Computed values

CuCrO4 (C2/c) | r²SCAN | total magnetic moment per atom 0.00 μB/atom
PdBaO₃ (P6₃/mmc, No. 194) | HSE | computed smallest direct band-gap energy E_g,dir 3.46 eV | computed band gap in the presence of spin-orbit coupling 3.14 eV
AgK₂ClF₆ (P1̄, No. 2) | r²SCAN | average Bader charge of K 0.92 e | average Bader charge of Ag 1.54 e | average Bader charge of Cl 0.29 e | average Bader charge of F -0.61 e
InIr₄Sr₂Sb₃ (P4̄m2, No. 115), recoil-free γ-ray resonance absorption by antimony-121 | r²SCAN | mean IS (vs. InSb) 2.26 mm/s
Ga₂HgLi₂Cl₆ (P1̄, No. 2) | r2SCAN+rVV10 | average electron effective mass 1.00 m_e
YGdCs₂Te₄ (P3̄m1, No. 164) | r2SCAN+rVV10 | V/N 39.1 A^3/atom
Au₂CuMg₈ (C2/m, No. 12) | r²SCAN | D(E_F) 0.30 per eV per atom
CsFePO₄·6H₂O (Imm2, No. 44) | r2SCAN+U | average electron effective mass 0.51 m_e
IrTlLiF₆ (C2/c, No. 15) | HSE | maximum absolute site-projected moment within Ir spheres 0.54 μ_B
CuRuZr₂ (P4/mmm, No. 123) | r²SCAN | mean Bader atomic volume of zirconium 14.3 Å³ | mean Bader atomic volume of ruthenium 23.1 Å³ | mean Bader atomic volume of copper 17.6 Å³
Cs2KNp3S8 (R3m) | r2SCAN+rVV10 | depth of the opposite-spin VBM below the overall VBM 0.60 eV | spin splitting between the conduction band edges 1.01 eV
Zn₃Au₂Sr₃ (Cmcm, No. 63) | r²SCAN | occupation n_5d per Au atom 9.8 | band center ε_5d − E_F of occupied Au states -4.81 eV | occupation n_3d per Zn atom 10 | band center ε_3d − E_F of occupied Zn states -7.50 eV